DFT results

With r2SCAN+rVV10, we obtain for the antipolar Pbca phase of HfO2 with Ca and Mo substituted on 6.25% and 6.25% of the cation sites, respectively (stress-free, one quasi-random Hf28Ca2Mo2O64 cell) (remark: not checked against measurements) a shortest edge length of the pseudo-cubic unit cell of 4.999 angstrom, an intermediate pseudocubic lattice parameter of 5.060 angstrom and a longest pseudocubic lattice constant of 5.219 angstrom.
With r2SCAN + Landauer transport, we obtain for C interstitial at the asymmetric Σ75 (3 -4 0)/(2 -11 10) grain boundary in bcc W (52.2°) (site ranked 3 of 135 from the most stable by a learned potential, 0.66 solute atoms per nm²) (remark: this method missed its lab check on pure metals' clean boundaries) an excess specific resistance relative to the clean boundary of -0.019 fΩ m², an AR of 1.61 fΩ m², a mean reflection coefficient for electrons arriving from the (3 -4 0) grain of 56.5 %, a mean reflection coefficient for electrons arriving from the (2 -11 10) grain of 56.9 % and a Landauer conductance per unit area of 0.3530 ×10¹⁵ S/m².
With PBEsol ΔSCF on r2SCAN+rVV10 geometries, we obtain for a Mo atom (in Cl2HMoOS; bonded to O, 2 Cl and S, and to O of the surface) of the adsorbed product of the step O-MoOCl3* + H2S → O-MoOCl2(SH)* + HCl (earlier: MoOCl4 binds at O-H and loses Cl as HCl) on α-cristobalite SiO2(101) with 4.9 single silanols per nm² (coverage 0.61 per nm²) (remark: its lab check passed, but had no case like this; its calibration, in a metal, may not carry over; the product may have lower forms; less sure, as electrons probably drifted into a level that the hole pulls down; functionals disagree widely; less sure for a transition metal in a compound) a Mo 3d5/2 BE (vs. E_vac of the adsorbate-free surface, one-point calibration to experiment) of 238.39 eV.
With r2SCAN+rVV10, we obtain for CH2 on an unpassivated Si(100) wafer surface, p(2×2) with buckled dimers (coverage 0.85 per nm², intact) (remark: this method missed its lab check) an Ead (negative values indicate attraction to the surface) of -4.82 eV.
With HSE06 on r2SCAN geometries, we obtain for an O atom (bonded to 2 In and 1 Ga; 3.05 Å from the defect) at an O vacancy holding one H (charge +1; as H on metal; the missing O was bonded to 1 In, 1 Ga and 1 Zn; nearest metals In at 2.1 Å, Zn at 2.4 Å, Ga at 3.3 Å, In at 3.5 Å and Zn at 3.7 Å) in reduced-density amorphous InGaZnO4 (ρ = 5.24 g cm⁻³) (remark: such values missed their lab check; a learned potential made the glass; includes a lasting rearrangement of the glass) a ¹⁷O C_Q of 5.57 MHz.
With B2GP-PLYP-D3(BJ)//ωB97X-D3(BJ), we obtain for H⁻ formation from gaseous GaH2(AsH3) by electron-induced ion-pair dissociation, leaving GaH(AsH3)⁺ (remark: not checked against measurements) a 0 K thermochemical threshold energy of 8.60 eV.
Calculations on hydrogen interstitial in a-In2O3 (180-atom sample no. 2) with HSE06 (relaxed in HSE06) + transition-state theory with r2SCAN prefactors (remark: a learned potential made the glass; the activation energy is too high, to judge by measurements) yield a log10 D (cm²/s) at 100 °C, q = +1 of -17.8, a log10 D (cm²/s) at 200 °C, q = +1 of -14.3, a log10 D (cm²/s) at 300 °C, q = +1 of -12.2 and a log10 D (cm²/s) at 400 °C, q = +1 of -10.6.
Calculations on single Rh atom on suspended monolayer h-BN with a B monovacancy, 2% biaxial tension applied (where it lands) with r2SCAN+rVV10 (remark: this method missed its lab check) yield a normal distance to the central plane of the 2D layer of 1.06 angstrom.
Calculations on one HF molecule in hydrogenated amorphous carbon (a-C:H) with 36% H (modelled as C96H54) (at one cell's bottleneck, in a ring of 26 C atoms, centred 1.44 Å from the nearest atom of the undisturbed glass, closest contact H to C 1.64 Å) with PBE0-D3(BJ) on r2SCAN+rVV10 geometries (remark: not checked against measurements; the glass is a bond-switching model) yield an energy barrier for permeation from the gas phase to the highest saddle point on the most favourable path through the glass of 0.89 eV and a diffusion barrier (highest point on the lowest-barrier path through the glass, relative to the lowest-energy site) of 1.29 eV.
With r²SCAN, we obtain for interstitial H in a stack of amorphous Al2O3 between Mo(110) electrodes with 6.2 more O per nm² (1.1 Å from the electrode's outer plane at interface 1, 8.9×10¹³ per cm²) (remark: one site in one model; not checked against measurements) a defect formation energy, EF set by the metal electrode, μ from the total energy of the H2 molecule of -0.55 eV.
Calculations on single lead adatom on suspended monolayer MoTe2 (1H polytype) without defects with RPBE on r2SCAN+rVV10 geometries (remark: not checked against measurements) yield a cross-layer diffusion barrier starting at the landing site of 4.05 eV.
Calculations on single ruthenium adatom on suspended monolayer MoTe2 (1H polytype) without defects (where it lands, in a periodic sheet of 63 atoms) with HSE06+rVV10 on r2SCAN+rVV10 geometries yield a highest occupied molecular orbital (HOMO) energy with respect to the vacuum on the atom's side of the sheet of -5.07 eV and a lowest unoccupied eigenvalue aligned to the electrostatic vacuum potential on the atom's side of -3.68 eV.
With scalar-relativistic r2SCAN, we obtain for an isolated pair of neutral Ti and Ir atoms (lowest electronic state found, spin-unrestricted) a ⟨S^2⟩ at 1.3 Å separation of 0.75, a ⟨S^2⟩ at 1.4 Å separation of 0.75, a ⟨S^2⟩ at 1.5 Å separation of 0.75, a ⟨S^2⟩ at 1.6 Å separation of 0.76 and a ⟨S^2⟩ at 1.8 Å separation of 0.77.
Calculations on an In atom (bonded to 5 O; 3.76 Å from the defect) at an O vacancy holding one H (charge +1; as H on metal; the missing O was bonded to 3 In; nearest metals In at 2.0 Å, In at 2.5 Å, Zn at 2.8 Å, In at 2.9 Å and In at 3.3 Å) in amorphous In-Ga-Zn oxide (In:Ga:Zn = 4:2:3) with r²SCAN (remark: such values missed their lab check, which had only other elements; a learned potential made the glass) yield a C_Q(¹¹⁵In) of -245 MHz and an electric field gradient asymmetry parameter of 0.28.
Calculations on the gas-phase reaction [SrEt2]2 → 2 SrEt2 with CCSD(T)//PBE0-D3(BJ) (remark: not checked against measurements) yield an enthalpy change of dissociation at 298 K of 254.7 kJ mol⁻¹.
With PBE0-D3(BJ), we obtain for gaseous Ir(cod)Cp (cod: 1,5-cyclooctadiene) a d_min(Ir-C), centre to ligand of 2.092 angstrom, a longest Ir–C coordination bond length at the Ir centre of 2.266 angstrom, a q_IAO(Ir) of the central atom of 0.82 e and an atoms-in-molecules (AIM) charge of the central Ir of 0.56 e.